Computed values

Ir<sub>4</sub>Rh<sub>6</sub>Re (space group C2/m) by r2SCAN meta-GGA -> average volume per atom 14.0 Å³ per atom
LaPaIr2 (space group Pmmn) by r2SCAN meta-GGA -> average volume per atom 22.8 Å³ per atom
MgBe2MoO6 (space group R-3) by r2SCAN+rVV10 -> average volume per atom 9.4 Å³ per atom
Cs<sub>3</sub>B<sub>2</sub>I<sub>9</sub> (space group P-3m1) by r2SCAN+rVV10 -> average volume per atom 43.0 Å³ per atom